When orthorhombic IrRuSi2 in Pmn21 is calculated with PET-OMat-S (machine-learned potential) (remark: without LO-TO splitting), the highest phonon wavenumber at q = 0 (without LO–TO splitting) is 443 1/cm.

When hexagonal CsRbLa2O4 in P-6m2 (+1.5% isotropic strain within the (0001) plane) is calculated with r2SCAN (remark: without LO-TO splitting), the highest phonon wavenumber at q = 0 (without LO–TO splitting) is 421 1/cm.

When tetragonal VAu4 in I4/mmm (-3% isotropic strain within the (001) plane) is calculated with MACE-MPA-0 (machine-learned potential) (remark: without LO-TO splitting), the highest phonon wavenumber at q = 0 (without LO–TO splitting) is 221 1/cm.

When L12 AlCu3 is calculated with HSE06 (remark: without LO-TO splitting), the highest phonon wavenumber at q = 0 (without LO–TO splitting) is 283 1/cm.

When ScTiN in P3m1 is calculated with HSE06 (remark: without LO-TO splitting), the highest phonon wavenumber at q = 0 (without LO–TO splitting) is 540 1/cm.

When hexagonal NaAlAsH in P63mc is calculated with r2SCAN (remark: without LO-TO splitting), the highest phonon wavenumber at q = 0 (without LO–TO splitting) is 1675 1/cm.

We ran r2SCAN+D3(BJ) on BaBiO2Br in I4mm (remark: without LO-TO splitting) and found that its highest phonon wavenumber at q = 0 (without LO–TO splitting) is 422 1/cm.

When Li2BaSrP2 in P-3m1 is calculated with PBEsol (remark: without LO-TO splitting), the highest phonon wavenumber at q = 0 (without LO–TO splitting) is 388 1/cm.